CuPt-ordered In0.5Ga0.5Sb by MACE-MPA-0 (machine-learned potential) => mean atomic volume 33.0 A^3/atom
TiSiO4 in Pmma, No. 51 by r2SCAN => relative energy E_rel (reference: F-43m ordering) 15.39 meV/atom
Cd4SSeTe2 in Pm, No. 6 by PET-OMat-S (machine-learned potential) => lowest optical phonon frequency at Γ (imaginary shown as negative) 25.01 cm^-1
ZrNi4Pd in F-43m by SevenNet-l3i5 (machine-learned potential) => longitudinal acoustic velocity (polycrystalline average) 5.503 km s⁻¹, aggregate shear-wave velocity VS 2.739 km s⁻¹, elastic Debye temperature θD 388.4 K
intermetallic YPtMg in P-62m, No. 189 by PET-OMat-S (machine-learned potential) => mean atomic volume 21.4 A^3/atom
intermetallic Cu5NiSn2 in Amm2, No. 38, -1% equibiaxial strain in (010) by LDA => average DOS within approximately ±0.2 eV of the Fermi level 0.381 states/eV per atom, mean biaxial stress (tension positive) -1.831 GPa
1T-SnSe2 in P-3m1, No. 164, shear strain of +1.8% between the [1-100] and [0001] directions by TASK (remark: doubtful) => CBM effective mass 0.37 m_0 [expt.: SnSe2 (P-3m1): electron mass = 0.4 m_e (single crystal, effective mass, n-type, uncertainty 0.2)]
MgCd2HgTe4 (magnesium cadmium mercury telluride) in Cm, No. 8 by PBEsol => heat of formation -0.43 eV per atom
B2 VMn by PBEsol (remark: doubtful) => ρ 7.629 g/cm3
HfPtS4 (hafnium platinum sulfide) in P2/m, No. 10, under biaxial strain of -3.6% in the (100) plane, other dimensions fixed by SevenNet-0+D3(BJ) (machine-learned potential) => lowest optical phonon frequency at Γ (imaginary shown as negative) 49.47 cm^-1
CrMoO6 (chromium molybdenum oxide) in Amm2, No. 38, in the unit cell of WMoO6 by rev-vdW-DF2 (remark: doubtful) => average DOS within approximately ±0.2 eV of the Fermi level 0.158 states/eV per atom
NbHf3O8 in C222, +1.6% uniaxial strain along [100] by PBEsol => distance from hafnium to the furthest atom in its first coordination sphere 2.113 Å, avg. transverse strain εT -0.703 %
ordered MgS0.5Se0.5 in P3m1, No. 156 by GW (G0W0@PBE) => theoretical Eg^dir 4.468 eV
TiNbN2 in P321 by PBE => average DOS within approximately ±0.4 eV of the Fermi level 0.406 states/eV per atom
Cu2InAlO4 (copper indium aluminum oxide) in P-3m1, No. 164, under biaxial strain of +1.6% in the (0001) plane, other dimensions fixed by PBEsol => E_strain 4.542 meV/atom, mean biaxial stress (tension positive) 4.199 GPa
CsP4F13 in I-4, No. 82 by PBE+D3(BJ) => mean atomic volume 17.7 A^3/atom
Ta5WN6 (tantalum tungsten nitride) in Pmm2, No. 25 by WC => average DOS within approximately ±0.4 eV of the Fermi level 0.206 states/eV per atom
HfSc3N4 (hafnium scandium nitride) in Pm-3m, No. 221, -1.5% uniaxial deformation along [001] by RPBE => average DOS within approximately ±0.2 eV of the Fermi level 0.150 states/eV per atom, E_strain 3.238 meV/atom, uniaxial normal stress (compression negative) -5.878 GPa
Sc2PbSe4 (scandium lead selenide) in Pnma, No. 62 by r²SCANh => theoretical band-gap energy 2.13 eV
TiPbCSn in Pmm2, No. 25 by PBEsol => net magnetization 0.40 μ_B/atom
3C-SiC, +3% [110] uniaxial strain, lateral dimensions fixed by GLLB-SC => harmonic mean of the directional hole effective masses 0.440 m_0 [expt.: unstrained SiC (3C, F-43m): hole mass = 0.45 m_e]
L12 MnNi3 in Pm-3m, No. 221 by PBEsol (remark: doubtful) => average electron speed at the Fermi level 2.223 10⁵ m/s
CuGaS2 in P3m1, +2% biaxial strain in the (10-10) plane, other dimensions held by PBE (remark: doubtful: the average over energy may be far from the value at the Fermi level itself, and can even change the other way) => average DOS within approximately ±0.2 eV of the Fermi level 0.160 states/eV per atom
BaSrRu2O6 (barium strontium ruthenium oxide) in P4/mmm, No. 123, -1.5% equibiaxial strain in (100) by PBEsol => unit-cell parameter c 7.781 Å, ρ 7.151 g/cm3, mean nearest-neighbour distance 2.113 Å, smallest first-neighbour distance of strontium 2.687 Å, distance from strontium to the furthest atom in its first coordination sphere 2.794 Å, out-of-plane strain ε⊥ for the (100) orientation 1.376 %